AuSe₅Y₆ [C2/m]
functional: r²SCAN
intraband plasma frequency: 2.32 eV
rms Fermi velocity ⟨v_F²⟩^(1/2): 4.05 ×10⁵ m/s
product of resistivity and mean free path: 39.1 ×10⁻¹⁶ Ω m²
ħω_p,min: 2.20 eV
largest principal plasma frequency: 2.42 eV
best-axis ρλ: 36.5 ×10⁻¹⁶ Ω m²